The reaction CH3* + H* → CH4(g) (recombinative desorption) at two bonded surface atoms (Ga-CH3 and P-H) on otherwise clean GaP(110) (1.25 nm² cell) was studied in HSE06-D3(BJ)//r2SCAN+rVV10 (remark: its k-points omit Γ, so the gap may be too wide), where its energy of the slab's lowest unoccupied state relative to the vacuum level after reaction and removal of any gas-phase product equals -3.69 eV.